First-principles data

According to rev-vdW-DF2 with spin-orbit coupling, a 5-layer stack of InSe in AbbA BccB AbbA BccB CaaC stacking (site order: bottom to top, uppercase = anion) (remark: not checked against measurements) has a conduction band minimum at Γ relative to the top vacuum level of -5.062 eV, a share of the CBM partial charge density in layer 1 from the bottom of 18 %, a share of the CBM partial charge density in layer 2 from the bottom of 22 %, a share of the CBM partial charge density in layer 3 from the bottom of 22 %, a share of the CBM partial charge density in layer 4 from the bottom of 21 % and a share of the CBM partial charge density in layer 5 from the bottom of 19 %.